## sodium indium tin telluride NaInSnTe4 (space group I-4)
r2SCAN+rVV10 results
bulk modulus: 18 GPa
shear modulus of elasticity: 6 GPa
E: 15 GPa

## MgZnSn2O6 (space group R3)
HSE results
calculated smallest direct gap: 3.80 eV
calculated density: 6.30 g cm⁻³
energy relative to the most stable decomposition products: 36 meV per atom